Computed values

Crystal	Symmetry	System	Functional	Remark	Result
V2W3	R-3m	-	DFT-PBEsol	doubtful	orientationally averaged ρλ figure of merit 8.807 10⁻¹⁶ Ω m²
B4PAsSb2	R3m	[11-20] axis strained uniaxially by -1%	DFT-PBEsol	without LO-TO splitting	highest Γ-point phonon frequency 763 cm⁻¹
CdGeBi2	I-42d	-	DFT (r2SCAN)	-	wavenumber of the lowest-lying optical phonon at the Brillouin zone centre (negative if imaginary) 14.72 cm⁻¹
ZnMoN2 (zinc molybdenum nitride)	P63/mmc	-	optB88-vdW	doubtful: it includes the strain energy of another functional's geometry	heat of formation -0.67 eV/atom
AlHI	Immm	-	GW (G0W0 from r2SCAN)	-	calculated bandgap 1.16 eV
LaHgHfAs3 (lanthanum mercury hafnium arsenide)	P21/m	-	MACE-MPA-0 (machine-learned potential)	-	wavenumber of the lowest-lying optical phonon at the Brillouin zone centre (negative if imaginary) 33.54 cm⁻¹
RbKMgH4	I4mm	at 15 GPa	DFT (r2SCAN)	-	dilatation ΔV/V -28.42 %
Zn3Hg3Se4Te2	Cm	P = 2 GPa	hybrid DFT (HSE06)	-	calculated smallest valence-to-conduction band gap at the same k-point 0.865 eV
Ba3Lu2O7 (barium lutetium oxide)	I4/mmm	P = 3 GPa	DFT (r2SCAN)	-	density of states within about 0.4 eV of the Fermi energy 0.797 states/eV per atom
BaSn2Te3	P-3m1	-	AM05	-	V/N 35.6 Å3/atom
orthorhombic MgSiN2	-	-	PET-OMAD-S (machine-learned potential)	-	V/N 10.7 Å3/atom
YSc2InN4 (yttrium scandium indium nitride)	P4/mmm	-	PET-MAD-S 1.6 (machine-learned potential)	-	wavenumber of the lowest-lying optical phonon at the Brillouin zone centre (negative if imaginary) 133.2 cm⁻¹